Calculated properties

With PBEsol on HSE06 geometries, we obtain for Ta(i) in alpha-alumina (charge 0, spin 1/2, about C1 symmetry, nucleus: Al with 5 O at 1.79 to 2.05 Å, 2.31 Å from the atom with the most spin) a ²⁷Al nuclear quadrupole coupling constant (NQCC) of -14.4 MHz and a ∫(ρ↑ − ρ↓) dV over the atom's Voronoi cell of 0.011 electrons. With HSE06, we obtain for the Mn(Ga)–N(i) center in α-gallium nitride (charge 0, spin 5/2, about C1 symmetry, nucleus: Ga with 4 N at 1.91 to 1.96 Å, 3.38 Å from the atom with the most spin) (remark: a state with opposed spins is lower; not HSE06's ground state; the isotropic part lacks core polarization) a smallest-magnitude principal value of the ⁶⁹Ga hyperfine tensor of 30.4 MHz, a middle principal value of A(⁶⁹Ga) by magnitude of 30.5 MHz and a principal value of A(⁶⁹Ga) with the greatest magnitude of 44.4 MHz. Calculations on the gas-phase insertion reaction of SiF2 with ScBr3 giving Sc(SiBrF2)Br2 with ωB97X-D3(BJ) yield a r(Sc–Br) of the reacting bond in the first reactant of 2.41 angstrom, a Sc–Br Mayer bond order in the first reactant (reacting bond) of 1.12 and a q(Sc) (Hirshfeld, reactant 1) of 0.59 e. Calculations on the first transition state in the aqueous cleavage of the Si-O bond of SiF3-OHf(OH)3 (a cluster model of a silicate of Hf) by HF (3 further explicit waters, etchant at 1 mol/L, associative path; at this point: Si-F forms) with B3LYP-D4/C-PCM yield a Si–O_LG distance (LG: leaving group) of 1.578 angstrom, an absolute value of the imaginary frequency of 96 cm^-1, a d(Si–F) of the forming bond of 2.394 angstrom and a ∠(incoming group···central atom–leaving group) of 83 deg. With binary-encounter-Bethe (BEB) theory on G0W0 levels//ωB97X-D3(BJ), we obtain for gaseous InH3(NHMe2) (name: (dimethylamine)trihydridoindium) (remark: not checked against measurements) an electron-impact total ionization cross section (TICS) at 10 eV of 0.110 Å², an electron-impact total ionization cross section (TICS) at 12 eV of 1.00 Å², an electron-impact total ionization cross section (TICS) at 15 eV of 2.50 Å², an electron-impact total ionization cross section (TICS) at 20 eV of 5.54 Å², an electron-impact total ionization cross section (TICS) at 30 eV of 9.97 Å² and an electron-impact total ionization cross section (TICS) at 50 eV of 13.6 Å². With B3LYP-D4/C-PCM, we obtain for the reaction intermediate for cleavage of the Al–N bond in Al(OH)F(H2O)-NHAl(OH)2(H2O) (AlN cluster model) by H3PO4 in aqueous solution (3 further explicit waters, etchant at 1 mol/L, a path on which the metal first binds the new group; at this point: with the bond whole and a new group other than water on the metal) an Al–N_LG distance (LG: leaving group) of 2.001 angstrom. Calculations on Sb(Zn) in indium gallium zinc oxide (ZnInGaO4) [R3m, no. 160] (ordered model, charge +2, 1 unpaired electron, no free-carrier scattering, 1e20 defects/cm³) with HSE06 (partly with r²SCAN force constants) + T-matrix and Boltzmann transport (remark: the same calculation in r2SCAN missed its lab check on dopants that give free carriers; leaves out scattering by the defect's spin or reorientation; the real, disordered material conducts heat much less well) yield a mean rate of pure mass-difference scattering of phonons by defects at 0.5 THz of 0.0038 ns⁻¹, a mean rate of pure mass-difference scattering of phonons by defects at 1 THz of 0.073 ns⁻¹, a mean rate of pure mass-difference scattering of phonons by defects at 1.5 THz of 0.52 ns⁻¹, a mean rate of pure mass-difference scattering of phonons by defects at 2 THz of 2.7 ns⁻¹, a mean rate of pure mass-difference scattering of phonons by defects at 3 THz of 25 ns⁻¹ and a mean rate of pure mass-difference scattering of phonons by defects at 4 THz of 40 ns⁻¹. With RPBE on r²SCAN geometries, we obtain for solute Ir atoms in tantalum (Ta) [Im-3m, no. 229] (remark: the same calculation in r2SCAN missed its lab check) an equilibrium interstitial diffusion activation energy Q, measured from its lowest-energy site of 4.46 eV. With HSE06, we obtain for the Ge(Al)–Hf(Al) center in wurtzite aluminum nitride (charge +1, spin 1/2, about C1 symmetry, nucleus: N with 2 Al at 1.87 to 1.88 Å, 1 Ge at 1.94 Å and 1 Hf at 2.05 Å, 1.94 Å from the atom with the most spin) (remark: this charge is never the stable one) a nitrogen-14 hyperfine interaction tensor eigenvalue closest to zero of 29.6 MHz, a nitrogen-14 hyperfine interaction tensor eigenvalue with the middle absolute value of 30.0 MHz, an A(¹⁴N) principal value (largest in magnitude) of 46.1 MHz and a core-polarization contribution to the ¹⁴N isotropic hyperfine coupling constant of -4.75 MHz. With rev-vdW-DF2//r²SCAN+rVV10, we obtain for CoCp(CO)2 adsorbed on 4H-SiC(0001), with one H on each top Si atom (coverage 1.02 per nm², intact) (remark: not checked against measurements) an adsorption energy (negative if bound) of -0.38 eV. With r2SCAN, we obtain for the C(Si)–C(Si) center in silicon-I (net spin 1 μB at charge -1 and 0 μB at charge -2) (remark: the pair isn't bound at some charges; such energies were too low in their lab check) a vertical optical ionization energy, electron to the conduction band, initial charge state -2 of 0.12 eV and a vertical luminescence energy for valence-band hole capture, initial defect charge -2 of 0.65 eV. Calculations on Ge-Ge bond cleavage in GeH2(GeH3)-GeH3 (a cluster model of germanium) by OH⁻ in aqueous solution (2 further explicit waters, etchant at 1 mol/L, direct path with no adduct) with LC-ωPBE-D3(BJ)/SMD//B3LYP-D4 (remark: this method missed its lab check) yield a free energy of the pre-reaction complex with respect to the isolated reactants at 25 °C of 27.5 kJ mol⁻¹, a G(intermediate) − G(separated reactants) at 25 °C (bond broken, new group on the center) of 86.7 kJ mol⁻¹, a relative Gibbs energy of TS2 (hydrogen transfer, 25 °C, separated reactants as zero) of 104.0 kJ mol⁻¹ and a ΔG of the product complex vs. separated reactants (25 °C) of 41.4 kJ mol⁻¹. Calculations on the first-order saddle point on the gas-phase ligand-exchange pathway from TiHF3 + SiH4 to TiH2F2 + SiH3F (singlet path) with ωB97X-D3(BJ) yield a Ti···F separation in the bond undergoing cleavage of 1.99 angstrom, a Mayer bond order of the breaking Ti–F bond of 0.39, a Si···H separation in the bond undergoing cleavage of 1.71 angstrom, a Mayer bond order of the breaking Si–H bond of 0.42, a bond-forming Ti···H distance of 1.76 angstrom and a Ti–H Mayer bond order (forming bond) of 0.55. With LAK on r²SCAN geometries, we obtain for the 90 O atoms in amorphous In-Zn mixed oxide with a molar In-to-Zn ratio of 1:1 (defect-free, quenched sample 5) (remark: such values missed their lab check; a learned potential made the glass) an overall mean magnitude of the ¹⁷O NMR quadrupolar coupling C_Q of 2.56 MHz, a ⟨abs(C_Q)⟩ of ¹⁷O over the 16 sites with 3 metal–O bonds each of 3.84 MHz, a ⟨abs(C_Q)⟩ of ¹⁷O over the 71 sites with 4 metal–O bonds each of 2.32 MHz and a ⟨abs(C_Q)⟩ of ¹⁷O over the 3 sites with 5 metal–O bonds each of 1.49 MHz. Calculations on NiCl2* on NiSi2(111) (Si-terminated) with 15.6 Ni per nm² pre-adsorbed (1.15 nm² cell) with rev-vdW-DF2 yield a d_min(Ni–Si), adsorbate Ni to surface Si of 2.33 angstrom, a minimum Ni(ads)-Ni(surf) bond distance of 2.42 angstrom, a d_min(Cl–Ni), adsorbate Cl to surface Ni of 2.23 angstrom and a r(Ni–Cl) within the adsorbate of 2.17 angstrom. Calculations on a PKA on the As sublattice of aluminum arsenide (AlAs) [F-43m, no. 216] (bonded to 4 Al, 144-atom cell at 0 K, kicked about 3° off [110], 33° from pointing at a bonded neighbour, on a line that passes 0.2 Å from the As atom 4.0 Å ahead, one trajectory after a recoil of 32.6 eV) with r²SCAN molecular dynamics yield a PKA kinetic energy at t = 678.64 fs of 0.28 eV and a PKA kinetic energy at t = 1013.89 fs of 0.42 eV.